neutral aqueous hydrolysis of In(OH)2(H2O)–SbH2 (a cluster mimicking InSb) at the In–Sb bond, 3 extra explicit H2O, pure water, hydrolysis reaction | B3LYP-D4/C-PCM (remark: this method missed its lab check; the metal has fewer neighbors than in many solids, so may react far more easily than its film; the metal may hold too few waters; ωB97M-V's barriers on metals are below measured ones) | ΔG(lower → upper point) at T = 25 °C using the barrier-determining pair from ωB97M-V: 130.6 kJ/mol
the aqueous cleavage of the Si-N bond of SiF3-NHSiH3 (a cluster model of silicon nitride) by H2SO4, 3 further explicit waters, etchant at 1 mol/L, its parts already together, associative path | B3LYP-D4/C-PCM (remark: this method missed its lab check; rough, as its top isn't a saddle; ωB97M-V's Si-N barriers are far below those from measured etch rates) | ΔG(lower → upper point) at T = 25 °C using the barrier-determining pair from ωB97M-V: 39.0 kJ/mol
H3PO4-aided Si-N hydrolysis step in aqueous etching of hydrogen-rich nitride or polysilazane (cluster model SiH2(NH2)-NHSiH3), 3 additional explicit water molecules, 1 M etchant, associative mechanism | B3LYP-D4/C-PCM (remark: this method missed its lab check; probably overstates the barrier, as another protonated group would leave first; ωB97M-V's Si-N barriers are far below those from measured etch rates) | ΔG(lower → upper point) at T = 25 °C using the barrier-determining pair from ωB97M-V: 21.9 kJ/mol
wet-etch step in which HF and H3O⁺ in water jointly break the Sc-O bond of the Sc2O3 cluster model ScF2(H2O)-OSc(OH)2(H2O), extra explicit H2O: 3, etchant: 1 mol/L, preassociated, pathway: metal binds incoming ligand first | B3LYP-D4/C-PCM (remark: this method missed its lab check; the metal has fewer neighbors than in many solids, so may react far more easily than its film; the metal may hold too few waters; ωB97M-V's barriers on metals are below measured ones; forms with a further bridge, which can be much lower, were left out) | ΔG(lower → upper point) at T = 25 °C using the barrier-determining pair from ωB97M-V: 41.2 kJ/mol
the aqueous cleavage of the Ge-Si bond of GeHF2-SiH3 (a cluster model of SiGe) by water, 3 further explicit waters, in pure water, associative path | B3LYP-D4/C-PCM (remark: this method missed its lab check; ωB97M-V's barriers for Ge and SiGe are far above those from measured etch rates) | ΔG(lower → upper point) at T = 25 °C using the barrier-determining pair from ωB97M-V: 184.6 kJ/mol
Si-Si cleavage step in aqueous HF2⁻ etching of the silicon beneath the native oxide (modeled with the Si(OSiH3)3-SiH3 cluster), 3 additional explicit water molecules, 1 M etchant, associative mechanism | B3LYP-D4/C-PCM (remark: this method missed its lab check; B3LYP-D4 and ωB97M-V disagree, so the saddle may be misplaced) | ΔG(lower → upper point) at T = 25 °C using the barrier-determining pair from ωB97M-V: 108.5 kJ/mol
breaking of the germanium–germanium bond in Ge(SiH3)2(OH)-GeH3 (a molecular model of SiGe) by the OH⁻ ion in water, 3 additional explicit water molecules, 1 M etchant, associative mechanism | B3LYP-D4/C-PCM (remark: this method missed its lab check; ωB97M-V's barriers for Ge and SiGe are far above those from measured etch rates) | ΔG(lower → upper point) at T = 25 °C using the barrier-determining pair from ωB97M-V: 106.4 kJ/mol
the aqueous cleavage of the Y-O bond of Y(OH)2(H2O)-OSi(OH)3 (a cluster model of a silicate of Y) by acid hydrolysis with H3O⁺, 3 further explicit waters, etchant at 1 mol/L, hydrolysis | B3LYP-D4/C-PCM (remark: this method missed its lab check; the metal has fewer neighbors than in many solids, so may react far more easily than its film; the metal may hold too few waters; ωB97M-V's barriers on metals are below measured ones; forms with a further bridge, which can be much lower, were left out) | ΔG(lower → upper point) at T = 25 °C using the barrier-determining pair from ωB97M-V: 39.2 kJ/mol
aqueous oxidation of the Si-H bond of Si(SiH3)3-H (a cluster model of silicon) by H2O2 with H3O⁺, one-step oxidation mechanism, with 3 additional explicit waters, etchant as a preformed complex at 1 M | B3LYP-D4/C-PCM (remark: this method missed its lab check) | ΔG(lower → upper point) at T = 25 °C using the barrier-determining pair from ωB97M-V: 112.4 kJ/mol
the aqueous cleavage of the Si-O bond of Si(CH3)(OH)2-OSiH3 (a cluster model of a low-k organosilicate) by HCl, 3 further explicit waters, etchant at 1 mol/L, its parts already together, associative path | B3LYP-D4/C-PCM (remark: this method missed its lab check) | ΔG(lower → upper point) at T = 25 °C using the barrier-determining pair from ωB97M-V: 93.2 kJ/mol
Ta–N bond breaking by HF2⁻(aq) in the TaO(OH)2-NHTaO(OH)2 cluster model of an oxidized Ta nitride surface, with 3 extra explicit water molecules and 1 M etchant, route where the new group first attaches to the metal | B3LYP-D4/C-PCM (remark: this method missed its lab check; the metal has fewer neighbors than in many solids, so may react far more easily than its film; the metal may hold too few waters; ωB97M-V's barriers on metals are below measured ones; forms with a further bridge, which can be much lower, were left out) | ΔG(lower → upper point) at T = 25 °C using the barrier-determining pair from ωB97M-V: 31.5 kJ/mol
the aqueous oxidation of the Si-Si bond of Si(SiH3)F2-SiH3 (a cluster model of silicon) by H2O2 with HCl, 3 further explicit waters, etchant at 1 mol/L, its parts already together, multistep oxidation | B3LYP-D4/C-PCM (remark: this method missed its lab check) | ΔG(lower → upper point) at T = 25 °C using the barrier-determining pair from ωB97M-V: 63.6 kJ/mol
the aqueous cleavage of the Zr-O bond of Zr(OH)3-OZr(OH)3 (a cluster model of ZrO2) by H2SO4, 3 further explicit waters, etchant at 1 mol/L, its parts already together, a path on which the metal first binds the new group | B3LYP-D4/C-PCM (remark: this method missed its lab check; the metal has fewer neighbors than in many solids, so may react far more easily than its film; the metal may hold too few waters; ωB97M-V's barriers on metals are below measured ones; forms with a further bridge, which can be much lower, were left out) | ΔG(lower → upper point) at T = 25 °C using the barrier-determining pair from ωB97M-V: 49.8 kJ/mol
HF2⁻-mediated Ga–O bond breaking with NH4⁺ participation in the Ga2O3 model compound Ga(OH)2(H2O)-OGa(OH)2(H2O) in water, extra explicit H2O: 3, etchant: 1 mol/L, preassociated, pathway: metal binds incoming ligand first | B3LYP-D4/C-PCM (remark: this method missed its lab check; the metal has fewer neighbors than in many solids, so may react far more easily than its film; the metal may hold too few waters; ωB97M-V's barriers on metals are below measured ones; forms with a further bridge, which can be much lower, were left out) | ΔG(lower → upper point) at T = 25 °C using the barrier-determining pair from ωB97M-V: 27.3 kJ/mol
the aqueous cleavage of the Si-O bond of Si(CH3)2(OH)-OH (a cluster model of a low-k organosilicate) by HF, 3 further explicit waters, etchant at 1 mol/L, associative path | B3LYP-D4/C-PCM (remark: this method missed its lab check) | ΔG(lower → upper point) at T = 25 °C using the barrier-determining pair from ωB97M-V: 91.9 kJ/mol
H3PO4-induced Si–Si bond scission in the silicon model cluster Si(OH)3–SiH3 in the aqueous phase, 3 additional explicit water molecules, 1 M etchant, associative mechanism | B3LYP-D4/C-PCM (remark: this method missed its lab check) | ΔG(lower → upper point) at T = 25 °C using the barrier-determining pair from ωB97M-V: 103.4 kJ/mol
aqueous OH⁻ etch step that breaks the In-N bond of [In(OH)3-NH2]⁻ (model cluster for InN in caustic solution), explicit solvation by 3 extra waters, 1 molar etchant, hydrolytic mechanism | B3LYP-D4/C-PCM (remark: this method missed its lab check; continuum solvation is poor at so high a charge; the metal has fewer neighbors than in many solids, so may react far more easily than its film; the metal may hold too few waters; ωB97M-V's barriers on metals are below measured ones) | ΔG(lower → upper point) at T = 25 °C using the barrier-determining pair from ωB97M-V: 24.7 kJ/mol
aqueous cleavage of the Si-N bond of Si(OH)3-NHSiH3 (a cluster model of silicon nitride) by acetic acid, 3 additional explicit water molecules, 1 M etchant, associative mechanism | B3LYP-D4/C-PCM (remark: this method missed its lab check; ωB97M-V's Si-N barriers are far below those from measured etch rates) | ΔG(lower → upper point) at T = 25 °C using the barrier-determining pair from ωB97M-V: 40.1 kJ/mol
cleavage of the Al–O bond by H2O2 (O–O bond retained) in water for the Al(OH)F(H2O)-OAl(OH)2(H2O) cluster model of Al2O3, with 3 extra explicit water molecules and 1 M etchant, route where the new group first attaches to the metal | B3LYP-D4/C-PCM (remark: this method missed its lab check; the metal has fewer neighbors than in many solids, so may react far more easily than its film; the metal may hold too few waters; ωB97M-V's barriers on metals are below measured ones; forms with a further bridge, which can be much lower, were left out) | ΔG(lower → upper point) at T = 25 °C using the barrier-determining pair from ωB97M-V: 36.5 kJ/mol
the aqueous cleavage of the Si-Ge bond of SiH2F-GeH3 (a cluster model of SiGe) by HF2⁻, 3 further explicit waters, etchant at 1 mol/L, associative path | B3LYP-D4/C-PCM (remark: this method missed its lab check; ωB97M-V's barriers for Ge and SiGe are far above those from measured etch rates) | ΔG(lower → upper point) at T = 25 °C using the barrier-determining pair from ωB97M-V: 71.7 kJ/mol
the aqueous cleavage of the Si-O bond of SiF2-O in the ring SiF2O(SiH2O)4 (a cluster model of SiO2) by HF with H3O⁺, 3 further explicit waters, etchant at 1 mol/L, its parts already together, associative path | B3LYP-D4/C-PCM (remark: this method missed its lab check) | ΔG(lower → upper point) at T = 25 °C using the barrier-determining pair from ωB97M-V: 55.7 kJ/mol
aqueous cleavage of the Si-H bond of SiH(SiH3)2-H (a cluster model of silicon) by two HF, reactants plus 3 explicit H2O, preformed etchant complex conc. 1 M, associative mechanism | B3LYP-D4/C-PCM (remark: this method missed its lab check) | ΔG(lower → upper point) at T = 25 °C using the barrier-determining pair from ωB97M-V: 108.3 kJ/mol
neutral aqueous hydrolysis of Si(OH)2F–OSi(OH)3 (a cluster mimicking SiO2) at the Si–O bond, microsolvated by 3 additional waters, in pure water, associative channel | B3LYP-D4/C-PCM (remark: this method missed its lab check) | ΔG(lower → upper point) at T = 25 °C using the barrier-determining pair from ωB97M-V: 39.9 kJ/mol
aqueous cleavage of the Sn-O bond of Sn(CH3)(OH)2-OSn(OH)2CH3 (a cluster model of a tin-oxo resist) by acetic acid, with 3 extra explicit water molecules and 1 M etchant, route where the new group first attaches to the metal | B3LYP-D4/C-PCM (remark: this method missed its lab check; rough, as its top isn't a saddle; the metal has fewer neighbors than in many solids, so may react far more easily than its film; the metal may hold too few waters; ωB97M-V's barriers on metals are below measured ones; forms with a further bridge, which can be much lower, were left out) | ΔG(lower → upper point) at T = 25 °C using the barrier-determining pair from ωB97M-V: 30.5 kJ/mol
Si–O bond scission by H3PO4 in water for the SiH(OSiH3)2–OSiH3 cluster model of hydrogen silsesquioxane (HSQ), 3 additional explicit water molecules, 1 M etchant, associative mechanism | B3LYP-D4/C-PCM (remark: this method missed its lab check) | ΔG(lower → upper point) at T = 25 °C using the barrier-determining pair from ωB97M-V: 75.3 kJ/mol
aqueous oxidation of the Si-H bond of Si(OSiH3)3-H (a cluster model of silicon's native oxide) by H2O2 with HF, 3 more explicit waters, c(etchant) = 1 mol/L, etchant preassembled, oxidation in multiple steps | B3LYP-D4/C-PCM (remark: this method missed its lab check) | ΔG(lower → upper point) at T = 25 °C using the barrier-determining pair from ωB97M-V: 105.6 kJ/mol
reaction of the F⁻ anion with the silicon nitride model compound Si(OH)3-NH2 to break the Si–N bond under aqueous conditions, 3 additional explicit water molecules, 1 M etchant, associative mechanism | B3LYP-D4/C-PCM (remark: this method missed its lab check; ωB97M-V's Si-N barriers are far below those from measured etch rates) | ΔG(lower → upper point) at T = 25 °C using the barrier-determining pair from ωB97M-V: 54.5 kJ/mol
oxidation of GeH(SiH3)F–SiH3 (SiGe model cluster) at the Ge–Si bond by CH3COOOH(aq), with 3 extra water molecules treated explicitly, 1 mol L⁻¹ etchant, oxidation via a multistep mechanism | B3LYP-D4/C-PCM (remark: this method missed its lab check; ωB97M-V's barriers for Ge and SiGe are far above those from measured etch rates) | ΔG(lower → upper point) at T = 25 °C using the barrier-determining pair from ωB97M-V: 76.8 kJ/mol
oxidation of the In–N bond in the InN cluster model In(OH)2(H2O)-NH2 by H2O2 in aqueous solution, with 3 extra water molecules treated explicitly, 1 mol L⁻¹ etchant, oxidation via a multistep mechanism | B3LYP-D4/C-PCM (remark: this method missed its lab check; the metal has fewer neighbors than in many solids, so may react far more easily than its film; the metal may hold too few waters; ωB97M-V's barriers on metals are below measured ones) | ΔG(lower → upper point) at T = 25 °C using the barrier-determining pair from ωB97M-V: 126.8 kJ/mol
Ge–Si bond cleavage in Ge(SiH3)3-SiH3 (a cluster model of SiGe) by HF2⁻ in aqueous solution, 3 additional explicit water molecules, 1 M etchant, direct pathway without adduct formation | B3LYP-D4/C-PCM (remark: this method missed its lab check; ωB97M-V's barriers for Ge and SiGe are far above those from measured etch rates) | ΔG(lower → upper point) at T = 25 °C using the barrier-determining pair from ωB97M-V: 191.1 kJ/mol
aqueous cleavage of the Ge-O bond of Ge(OH)3-OSiH3 (a cluster model of SiGe's oxide) by HF2⁻ with NH4⁺, reactants plus 3 explicit H2O, preformed etchant complex conc. 1 M, associative mechanism | B3LYP-D4/C-PCM (remark: this method missed its lab check; the vibrations don't confirm a saddle) | ΔG(lower → upper point) at T = 25 °C using the barrier-determining pair from ωB97M-V: 30.1 kJ/mol
the aqueous cleavage of the Si-Si bond of Si(OH)3-SiH3 (a cluster model of silicon) by HF2⁻, no further explicit waters, etchant at 1 mol/L, associative path | B3LYP-D4/C-PCM (remark: this method missed its lab check; B3LYP-D4 and ωB97M-V disagree, so the saddle may be misplaced; with so few waters the separated reactants lie too high, so the etchant seems too reactive) | ΔG(lower → upper point) at T = 25 °C using the barrier-determining pair from ωB97M-V: 70.9 kJ/mol